DFT results

Crystal  Space group  System  Method  E_vac − E_VBM [eV]
CdHgTe2(100) surface  Pmn21  t_film = 4.6 Å  HSEsol  5.89